Task: estimate the Boltzmann equation in PET-MAD, on a structure that the potential relaxed and DFT didn't result for β-Be3N2 (temperature: 300).
Answer: MLIP-BTE ⟨κ_lat⟩ at room temperature 19.67 W/m-K, maximum directional lattice thermal conductivity κ_lat at room temperature (BTE with MLIP force constants) 20.46 W/m-K, MLIP-BTE phonon thermal conductivity at room temperature, minimised over all directions 19.28 W/m-K, κ_L anisotropy (max/min) at room temperature from the phonon BTE with an ML potential 1.06, isotopically pure mean κ_L at room temperature (MLIP, BTE) 19.81 W/m-K and average fractional linewidth Γ/ω at room temperature from the phonon BTE with an ML potential 3.20 %